Simulation summary

IrAgCuAl9 [P4mm] by r2SCAN (remark: doubtful: it includes the strain energy of another functional's geometry) → formation energy per atom -0.2 eV per atom
Ca3Zr2O7 [I4/mmm] by SCAN → electron band mass 0.56 mₑ
WMo2 [P-3m1], +3% uniaxial strain along [0001] by PBEsol → lowest zone-centre optic mode frequency (negative when imaginary) 182.5 cm⁻¹
Y2ScAlO6 [P4/mmm] by PBEsol (remark: doubtful) → harmonic mean of the directional hole effective masses 0.703 mₑ
NbNiGe2Si2 [C2] by LDA → calculated Eg 0.0 eV
Na2Nb2O3S3 [R3] by r2SCAN+D3(BJ) → calculated Eg 1.3 eV
CrSSe [P2/m] by LDA (remark: doubtful) → average DOS within approximately ±0.2 eV of the Fermi level 0.586 states/eV per atom
WMoO6 [P4/n], -2.25% uniaxial strain parallel to [100] by PET-OMat-S (machine-learned potential) → strain energy Es 3.168 meV atom⁻¹, uniaxial stress (+ tensile, − compressive) -3.237 GPa
Mg6CdZnO8 [P4/mmm], +2% uniaxial strain parallel to [001] by HSE06 → calculated Eg 2.7 eV
Ga2AlBP4 [Pmm2] by rVV10 → formation energy per atom 0.1 eV per atom
Ga4PAs3 [Amm2], biaxially strained by +1.5% in the (001) plane by r2SCAN+rVV10 → harmonic mean of the directional hole effective masses 0.141 mₑ, strain energy Es 3.915 meV atom⁻¹, average in-plane stress (tensile positive) 1.876 GPa
MgZnO2 [P4mm] by rev-vdW-DF2 → atomic volume 15 Å³ per atom